Q: What does r2SCAN meta-GGA give for C on Ga's site with added H near the interface of SiO2 on the polar faces of GaN (3.7 Å into the GaN from interface 1, the Ga face, (0001), of GaN against SiO2) (remark: one site in one model; a metastable level in HSE06; the passivant doesn't stay bonded at the defect; the same calculation in HSE06 missed its lab check)?
A: The thermodynamic charge-state transition energy (+2/+1) from the valence band top of GaN is 1.52 eV and the thermodynamic charge-state transition energy (+1/0) from the valence band top of GaN is 1.03 eV.